tetragonal In₄GaN₅ (I4/m), +1.6% uniaxial strain along [100], other dimensions held by GFN1-xTB (tight binding) -> elastic strain energy 2.646 meV per atom, uniaxial stress (+ tensile, − compressive) 3.664 GPa